Ni₆NbTi (#25) / r²SCAN / bulk modulus 221 GPa
ZrW2O8 (P21/m) / r2SCAN+rVV10 / bulk modulus 87 GPa [expt.: ZrW2O8 (cubic, P213): bulk modulus = 72.5 GPa]
ZnGdRbSe₃ (#63) / r2SCAN+rVV10 / bulk modulus 29 GPa
3R-NiAgO₂ / GGA-PBEsol / bulk modulus 171 GPa
Rh5InAs2 (Pbam) / r2SCAN+rVV10 / bulk modulus 138 GPa
MgPtSi (P-62m) / r²SCAN / bulk modulus 143 GPa
MnGd₁₆Si₇O₄₀ (#1) / r²SCAN / bulk modulus 133 GPa
NbTaTi₄O₁₃ (#10) / r²SCAN / bulk modulus 193 GPa
BiLa₄As₃ (#139) / r2SCAN+rVV10 / bulk modulus 66 GPa
Al₅Ru₈Ta₃ (#221) / r²SCAN / bulk modulus 249 GPa
C₃₂H₃₄BO₄N (#1) / r2SCAN+D4 / bulk modulus 8 GPa
MnCsN₂ (#227) / r²SCAN / bulk modulus 116 GPa